First-principles data

DFT (PBE) run on Hg4Zn4Se3STe4 (Pm) finished: formation energy referenced to the R3m phases of HgZnSTe and HgZnSeTe = -1.431 meV/atom